Compound & Symmetry & Method & Result \\
\hline
BaK$_4$Si$_3$O$_9$ & Ama2 & r2SCAN & theoretical energy band gap 5.0 eV \\
Ru$_6$Ta$_5$Ti & Immm & r2SCAN & average Ti Bader charge 1.47 e; average Ta Bader charge 1.15 e; average Ru Bader charge -1.21 e \\
Ca$_4$NTe$_2$ & I4/mmm & r2SCAN+rVV10 & theoretical energy band gap 0.0 eV \\
Co$_2$HfThH$_6$ & R-3m & r2SCAN & L* value 68; CIELAB a* -2; color parameter b* 0.00; CIELAB chroma C* 2 \\
Sn$_2$RuNiTa$_2$ & I-42d & r2SCAN & formation energy relative to the convex hull 0.0 meV atom⁻¹; E$_{coh}$ 5.85 eV atom⁻¹; calculated density 11.27 g/cm³; heat of formation with spin-orbit effects included -0.283 eV atom⁻¹ \\
Pu$_2$TlNaCl$_8$ & P2/m & r2SCAN+rVV10 shifted to the HSE06 gap & refractive index at 589 nm in a direction 40° from the a axis 1.71; real part of the refractive index for E ∥ b at 589 nm 1.78; n at 589 nm along the indicatrix axis 44° from the crystallographic c axis 1.78 \\
AlZnCa$_2$ & P4/mmm & r2SCAN & wavelength of the dip in reflectivity 610 nm; dip reflectivity R$_{dip}$ 51 % \\
Rb2KPdO2 & Pnnm & r2SCAN+rVV10 shifted to the HSE06 gap & long-wavelength limit of the optical refractive index n$_∞$ 1.94; electronic dielectric constant 3.77; RI at 589 nm 1.87; long-wavelength refractive-index anisotropy 0.096; birefringence at 589 nm 0.219; lowest photon energy with direct absorption coefficient α$_{dir}$ ≥ 1 μm⁻¹ 1.90 eV \\